DFT results

compound & system & theory & remark & result \\
\hline
an O vacancy with added H and F near the interface of SiO2 on Si0.75Ge0.25(001) strained to Si & 0.3 Å into the Si0.75Ge0.25 from interface 1 & HISS & one site in one model; one charge is only metastable; the same calculation in HSE06 missed its lab check & (+2/0) charge transition level above the VBM of Si0.75Ge0.25 -0.56 eV; (+1/0) charge transition level above the VBM of Si0.75Ge0.25 -1.77 eV \\
V_Ge near the interface of HfO2 over SiO2 on Si0.75Ge0.25(001) biaxially strained to Si & site 7.3 Å inside Si0.75Ge0.25 from interface 4, where the lower (001) face of Si0.75Ge0.25 meets SiO2, with 1 Ge and 3 Si nearest neighbours & HISS & one site in one model; the defect moves or rebonds away from this site; not converged with the cell's size; the same calculation in HSE06 missed its lab check & (0/-1) charge transition level above the VBM of Si0.75Ge0.25 0.41 eV; (-1/-2) charge transition level above the VBM of Si0.75Ge0.25 0.91 eV \\